Computed values

With r2SCAN+D3(BJ), we obtain for a neutral missing indium atom in tetragonal RuIn2 (P4/mmm, tetragonal) (supercell size: 24 atoms) a density of electronic states g(E) within roughly 0.4 eV on either side of the Fermi level of 0.506 states/eV per atom. With r²SCAN, we obtain for a boron-for-carbon substitution (next to 2 Cr, 1 Hf and 3 Ti) in triclinic HfTi2CrC4 (P-1, triclinic) (substitution level 1/16) a density of electronic states g(E) within roughly 0.4 eV on either side of the Fermi level of 0.296 states/eV per atom, an electron spin polarization in an energy window around E_F of 50.47 %, a total magnetization of the cell of 6.84 μB and a max. atomic spin moment m_s of 1.988 μB. Calculations on a neutral missing boron atom in monoclinic Rh2ZnB (P2_1/m, monoclinic) (supercell size: 32 atoms) with SOGGA11 yield a density of electronic states g(E) within roughly 0.4 eV on either side of the Fermi level of 0.484 states/eV per atom. With HSEsol, we obtain for a palladium-for-aluminum substitution in G-phase MnAl12 (substitution level 1/24) a density of electronic states g(E) within roughly 0.4 eV on either side of the Fermi level of 0.286 states/eV per atom. With PBEsol, we obtain for neutral interstitial zirconium in hexagonal Zr6FeSn2 (P-62m, hexagonal) (supercell size: 27 atoms) a density of electronic states g(E) within roughly 0.4 eV on either side of the Fermi level of 0.937 states/eV per atom. With r²SCAN, we obtain for tetragonal TiCrGa6 (P4/mmm, tetragonal) a density of electronic states g(E) within roughly 0.4 eV on either side of the Fermi level of 0.312 states/eV per atom, an electron spin polarization in an energy window around E_F of -15.58 % and a max. atomic spin moment m_s of 2.906 μB. Calculations on an aluminum-for-tin substitution (next to 3 Si and 1 Sn) in trigonal Sn3Si5 (P3m1, trigonal) (16.7% Al substitution) with r²SCAN yield a density of electronic states g(E) within roughly 0.4 eV on either side of the Fermi level of 0.162 states/eV per atom. Calculations on rhombohedral Ga2Al2N3P (R3m, rhombohedral) with r2SCAN+SOC yield a density of electronic states g(E) within roughly 0.4 eV on either side of the Fermi level of 0.078 states/eV per atom. Calculations on monoclinic LaY5P6 (C2/m, monoclinic) with BEEF-vdW yield a density of electronic states g(E) within roughly 0.4 eV on either side of the Fermi level of 0.110 states/eV per atom. Calculations on a lithium-for-copper substitution in trigonal CuAs2Se (P3m1, trigonal) (substitution level 1/9) with LDA yield a density of electronic states g(E) within roughly 0.4 eV on either side of the Fermi level of 0.497 states/eV per atom. Calculations on tetragonal Sc5PSe4 (I4/m, tetragonal) with r2SCAN+SOC yield a density of electronic states g(E) within roughly 0.4 eV on either side of the Fermi level of 0.468 states/eV per atom. Calculations on tetragonal CuIn2Te4 (P-42m, tetragonal) with mBEEF yield a density of electronic states g(E) within roughly 0.4 eV on either side of the Fermi level of 0.622 states/eV per atom. Calculations on Ru substituting for Ti in MnTiVSe4 (P1) (1 in 4) with PBEsol yield a density of electronic states g(E) within roughly 0.4 eV on either side of the Fermi level of 0.547 states/eV per atom, a total magnetization of the cell of 0.028 μB and a max. atomic spin moment m_s of 3.700 μB. With OFR2, we obtain for Cd substituting for In in Hf2CrIn (P4/mmm) (1 in 8) a density of electronic states g(E) within roughly 0.4 eV on either side of the Fermi level of 0.735 states/eV per atom. With r²SCAN, we obtain for a silver-for-palladium substitution (site 1 of 4) in tetragonal Hf2Pd9Sn (P4/mmm, tetragonal) (substitution level 1/18) a density of electronic states g(E) within roughly 0.4 eV on either side of the Fermi level of 0.257 states/eV per atom. Calculations on neutral selenium on the arsenic site (site 3 of 3) in monoclinic Sc6As5Se (C2/m, monoclinic) (supercell size: 36 atoms) with r2SCAN+rVV10 yield a density of electronic states g(E) within roughly 0.4 eV on either side of the Fermi level of 0.250 states/eV per atom.